Calculated properties

subsurface interstitial F under the Al/Ir-terminated IrAl(110) surface, the most weakly bound atom of an adsorbed layer of 5.9 F atoms/nm² (3 per cell), with the others left on the surface, most stable site 2.15 to 4.3 Å deep; BEEF-vdW on rescaled rev-vdW-DF2 geometries (remark: the same calculation in rev-vdW-DF2 missed its lab check on pure metals; a whole plane shifted sideways, so it may depend on the slab's size; metastable, as a structure with a displaced host atom lies over 1 eV lower); ΔE vs. F(ads): 5.26 eV
subsurface interstitial F under the Co/Si-terminated CoSi2(110) surface, the most weakly bound atom of an adsorbed layer of 9.9 F atoms/nm² (8 per cell), with the others left on the surface, most stable site up to 2.15 Å deep; r²SCAN+rVV10 on rescaled rev-vdW-DF2 geometries (remark: the same calculation in rev-vdW-DF2 missed its lab check on pure metals; the layer reconstructs the surface, and other reconstructions may be lower; reference state: metastable, as a structure with a displaced host atom lies lower); ΔE vs. F(ads): 3.28 eV
F in a subsurface interstitial site of stepped Rh(211), least tightly bound of 4 adsorbed F per cell (5.6 per nm²), incorporated at its most favorable site 2.15 to 4.3 Å into the slab, with the others kept on the surface; rev-vdW-DF2 (remark: this method missed its lab check on pure metals); ΔE vs. F(ads): 4.74 eV